DFT results

With DFT (LDA), we obtain for ordered UMo0.5W0.5B4 (Amm2) (remark: doubtful) a largest spin moment on one atom of 0.000 μB and an energy of mixing from UMoB4 and UWB4 in the Cmmm structure of -0.367 meV/atom.
With HSEsol, we obtain for a (10-10) slab of GdCd3 (P6_3/mmc) (film thickness 11.4 Å) (remark: doubtful) a density of states within about 0.2 eV of the Fermi level of 0.551 states/eV per atom.
Calculations on a (11-20) slab of SrMg2Zn2In2 (R-3m) (film thickness 9.2 Å) with DFT-HSE06 yield a density of states within about 0.2 eV of the Fermi level of 0.363 states/eV per atom.
With mBEEF, we obtain for ordered SrCuSb0.5As0.5 (Imma) a density of states within about 0.4 eV of the Fermi level of 0.089 states/eV per atom.
Calculations on P_Sb[0] (site 1 of 2) in ordered In0.6Ga0.4P0.4Sb0.6 (C2) (30-site supercell) with GW (G₀W₀@HSE06) yield a calculated widest gap near the Fermi level of 0.769 eV and a calculated gap between filled and empty levels of 0.769 eV.
With DFT-HSE06, we obtain for LaYO3 (Pmn2_1) an energy of mixing from Y2O3 and La2O3 in the Pnma structure of 37.72 meV/atom.
Calculations on S_N (next to 3 Ti and 3 V) in ZrTiVN3 (P3m1) (1 of 12 replaced) with DFT-PBEsol yield a density of states within about 0.4 eV of the Fermi level of 0.452 states/eV per atom.
With PBEsol+DMFT, we obtain for a (1 0 0) slab of CuAsO4 (I4_1md) (film thickness 9.5 Å) a largest lasting moment of a d shell in the paramagnet of 0.474 μB, a largest instantaneous moment of a d shell of 1.040 μB and a mass enhancement of the quasiparticles of 1.991.